First-principles data

Compound, System, Functional, Remark, Result
gas-phase reaction SbBr3 + H2O → SbBr2(OH) + HBr, -, ωB97M(2)//PBE0-D3(BJ), not checked against measurements, enthalpy of reaction at 298 K 49.5 kJ mol⁻¹
gas-phase reaction Si2Cl6 → SiCl2SiCl3 + Cl, -, r2SCAN-D4//PBE0-D3(BJ), not checked against measurements, enthalpy of reaction at 298 K 436.2 kJ mol⁻¹
the gas-phase reaction BEt3 + HF → BEt2F + C2H6, -, PBE0-D3(BJ), -, "enthalpy of reaction at 298 K -141.8 kJ mol⁻¹; ΔS(298 K, 1 bar) for the reaction 22 J/(mol K)"
gas-phase reaction Rh(iPr-amd)(C2H4)2 + H2 → RhH(C2H4)2 + HiPr-amd, "iPr-amd: N,N'-diisopropylacetamidinato", r2SCAN-D4//PBE0-D3(BJ), not checked against measurements, enthalpy of reaction at 298 K 84.7 kJ mol⁻¹
the gas-phase reaction MoO2Br2 + H2 → MoO2HBr + HBr, -, CCSD(T)//PBE0-D3(BJ), not checked against measurements, enthalpy of reaction at 298 K 125.9 kJ mol⁻¹
the gas-phase reaction HfCp2Cl2 + SiH(NH2)3 → HfHCpCl2 + Si(NH2)3(cyclo[CHCHCHCHCH]), second reactant: a molecular model of a hydride on nitride; surface modeled: silicon nitride, PW6B95-D3(BJ)//ωB97X-D3(BJ), not checked against measurements, ΔH_rxn at 298 K 163.1 kJ mol⁻¹
gas-phase reaction SeH(NMe2) → SeH2 + MeN=CH2, -, PBE0-D3(BJ), not checked against measurements, "enthalpy of reaction at 298 K 31.2 kJ mol⁻¹; ΔS(298 K, 1 bar) for the reaction 160 J/(mol K)"
the gas-phase reaction BMe2(NHtBu) → BMe2(NH2) + Me2C=CH2, -, ωB97M-V//PBE0-D3(BJ), not checked against measurements, "enthalpy of reaction at 298 K 56.4 kJ mol⁻¹; reaction Gibbs energy, ΔrG, at T = 298 K and p = 1 bar 4 kJ mol⁻¹; reaction Gibbs energy, ΔrG, at T = 500 K and p = 1 bar -31 kJ mol⁻¹; reaction Gibbs energy, ΔrG, at T = 700 K and p = 1 bar -67 kJ mol⁻¹"
the gas-phase reaction N2O → N2 + O, -, RPBE//PBE0-D3(BJ), not checked against measurements, enthalpy of reaction at 298 K 228.9 kJ mol⁻¹
gas-phase reaction Zr(nPr)(OMe)3 → ZrH(OMe)3 + propene, -, PBE0-D3(BJ), not checked against measurements, "enthalpy of reaction at 298 K 117.3 kJ mol⁻¹; ΔS(298 K, 1 bar) for the reaction 158 J/(mol K)"
the gas-phase reaction AlH2(NMe2) → AlH3 + MeN=CH2, -, ωB97M(2)//PBE0-D3(BJ), not checked against measurements, enthalpy of reaction at 298 K 191.6 kJ mol⁻¹
gas-phase reaction Mo(CH2CHCH2)Cp(CO)2 → MoCp(CO)2 + CH2CHCH2, -, r2SCAN+rVV10//PBE0-D3(BJ), not checked against measurements; a ground state's spin is unsure, enthalpy of reaction at 298 K 319.8 kJ mol⁻¹